Calculated properties

With HSE06, we obtain for Sr4Se3 (R-3m) a VRH shear modulus G of 19.44 GPa, an isotropic Young's modulus in the Voigt–Reuss–Hill (VRH) scheme of 48.76 GPa, an elastic stiffness constant C11 of 60.62 GPa, an elastic stiffness constant C12 of 19.51 GPa, an elastic stiffness constant C13 of 18.57 GPa and an elastic stiffness constant C33 of 63.10 GPa.

Calculations on KRuF6 (R-3) with PET-OMat-S (machine-learned potential) yield a VRH shear modulus G of 6.01 GPa, an isotropic Young's modulus in the Voigt–Reuss–Hill (VRH) scheme of 15.96 GPa, an elastic stiffness constant C11 of 23.94 GPa, an elastic stiffness constant C12 of 12.99 GPa, an elastic stiffness constant C13 of 9.06 GPa and an elastic stiffness constant C33 of 29.06 GPa.

Calculations on Co3Cu5 (Pmm2) with EAM (force field) yield a VRH shear modulus G of 53.71 GPa, an isotropic Young's modulus in the Voigt–Reuss–Hill (VRH) scheme of 142.5 GPa, an isotropic Poisson ratio (VRH) of 0.327, an aggregate compressional wave velocity VP of 4.868 km/s, a S-wave velocity of the polycrystalline material of 2.469 km/s and a Debye temperature (elastic) of 363.5 K.

Calculations on BaVO3 (P2_1/m) (keeping the SrVO3 lattice) with MACE-MPA-0 (machine-learned potential) (remark: doubtful: it relaxed to a cell whose proportions differ from the given one's by over 8%) yield a VRH shear modulus G of 16.08 GPa, an isotropic Young's modulus in the Voigt–Reuss–Hill (VRH) scheme of 43.80 GPa, an isotropic Poisson ratio (VRH) of 0.362, an aggregate compressional wave velocity VP of 3.967 km/s, a S-wave velocity of the polycrystalline material of 1.845 km/s and a Debye temperature (elastic) of 242.4 K.

With PET-OMat-S (machine-learned potential), we obtain for Ni2ZnSn4 (R-3m) a VRH shear modulus G of 33.50 GPa, an isotropic Young's modulus in the Voigt–Reuss–Hill (VRH) scheme of 87.50 GPa, an elastic stiffness constant C11 of 116.7 GPa, an elastic stiffness constant C12 of 57.72 GPa, an elastic stiffness constant C13 of 48.99 GPa and an elastic stiffness constant C33 of 132.2 GPa.

With GGA-PBEsol, we obtain for Pb2Sn2SeS3 (Cmmm) a VRH shear modulus G of 31.81 GPa, an isotropic Young's modulus in the Voigt–Reuss–Hill (VRH) scheme of 80.91 GPa, an isotropic Poisson ratio (VRH) of 0.272, an aggregate compressional wave velocity VP of 3.874 km/s, a S-wave velocity of the polycrystalline material of 2.168 km/s and a Debye temperature (elastic) of 244.5 K.

With PET-MAD-S 1.6 (machine-learned potential), we obtain for Ag3Al5 (Pmmm) a VRH shear modulus G of 24.86 GPa, an isotropic Young's modulus in the Voigt–Reuss–Hill (VRH) scheme of 68.43 GPa, an isotropic Poisson ratio (VRH) of 0.376, an aggregate compressional wave velocity VP of 4.622 km/s, a S-wave velocity of the polycrystalline material of 2.058 km/s and a Debye temperature (elastic) of 273.1 K.

With SevenNet-0 (machine-learned potential), we obtain for CaLa3Se4 (Cmmm) a VRH shear modulus G of 19.75 GPa, an isotropic Young's modulus in the Voigt–Reuss–Hill (VRH) scheme of 53.78 GPa, an isotropic Poisson ratio (VRH) of 0.361, an aggregate compressional wave velocity VP of 3.978 km/s, a S-wave velocity of the polycrystalline material of 1.855 km/s and a Debye temperature (elastic) of 204.9 K.

Calculations on Ta4Al2CN (P-31m) with PET-OMat-S (machine-learned potential) yield a VRH shear modulus G of 96.18 GPa, an isotropic Young's modulus in the Voigt–Reuss–Hill (VRH) scheme of 245.7 GPa, a frequency of the highest optical mode at Γ in the computed cell of 673.7 cm-1, an energy per atom referenced to the P-3m1 atomic arrangement of -7.126 meV/atom, an isotropic Poisson ratio (VRH) of 0.277 and an aggregate compressional wave velocity VP of 5.179 km/s.

Calculations on ScHf3C2S2 (P3m1) with MACE-MPA-0 (machine-learned potential) yield a VRH shear modulus G of 109.8 GPa, an isotropic Young's modulus in the Voigt–Reuss–Hill (VRH) scheme of 268.9 GPa, an elastic stiffness constant C11 of 334.2 GPa, an elastic stiffness constant C12 of 100.5 GPa, an elastic stiffness constant C13 of 80.75 GPa and an elastic stiffness constant C33 of 278.4 GPa.

Calculations on TiWMn4 (F-43m) with MACE-MPA-0 (machine-learned potential) yield a VRH shear modulus G of 62.90 GPa, an isotropic Young's modulus in the Voigt–Reuss–Hill (VRH) scheme of 170.9 GPa, an elastic stiffness constant C11 of 274.5 GPa, an elastic stiffness constant C12 of 165.1 GPa, an elastic stiffness constant C44 of 69.04 GPa and an isotropic Poisson ratio (VRH) of 0.359.

With rVV10, we obtain for Bi2Se2Te (R3m) a VRH shear modulus G of 21.02 GPa, an isotropic Young's modulus in the Voigt–Reuss–Hill (VRH) scheme of 53.07 GPa, a relative total energy (Pm phase taken as zero) of -29.22 meV/atom and an isotropic Poisson ratio (VRH) of 0.262.

With MACE-MPA-0 (machine-learned potential), we obtain for Ru4Rh3Co (Pm) a VRH shear modulus G of 160.7 GPa, an isotropic Young's modulus in the Voigt–Reuss–Hill (VRH) scheme of 409.0 GPa, an isotropic Poisson ratio (VRH) of 0.273, an aggregate compressional wave velocity VP of 6.615 km/s, a S-wave velocity of the polycrystalline material of 3.697 km/s and a Debye temperature (elastic) of 512.9 K.

With PET-MAD-S 1.6 (machine-learned potential), we obtain for Hf3TiC2S2 (P-3m1) (ordered, space group P-3m1, 20% unlike pairs) a VRH shear modulus G of 124.3 GPa, an isotropic Young's modulus in the Voigt–Reuss–Hill (VRH) scheme of 296.3 GPa, a frequency of the highest optical mode at Γ in the computed cell of 610.2 cm-1, an energy per atom referenced to the P3m1 atomic arrangement of -0.602 meV/atom, an isotropic Poisson ratio (VRH) of 0.192 and an aggregate compressional wave velocity VP of 5.790 km/s.

With MACE-MPA-0 (machine-learned potential), we obtain for CaAu3Ga (I4mm) a VRH shear modulus G of 6.81 GPa, an isotropic Young's modulus in the Voigt–Reuss–Hill (VRH) scheme of 19.78 GPa, an elastic stiffness constant C11 of 67.90 GPa, an elastic stiffness constant C12 of 64.36 GPa, an elastic stiffness constant C13 of 74.79 GPa and an elastic stiffness constant C33 of 111.5 GPa.

With PET-MAD-S 1.6 (machine-learned potential), we obtain for Mg2ZnHg4Te7 (R3m) a VRH shear modulus G of 12.40 GPa, an isotropic Young's modulus in the Voigt–Reuss–Hill (VRH) scheme of 33.62 GPa, an elastic stiffness constant C11 of 59.42 GPa, an elastic stiffness constant C12 of 29.90 GPa, an elastic stiffness constant C13 of 26.25 GPa and an elastic stiffness constant C33 of 66.70 GPa.